Computed values

formula; space group; functional; separation of the closest pair of atoms [Å]
Ag3Al4; C2/m; DFT (PBEsol); 2.706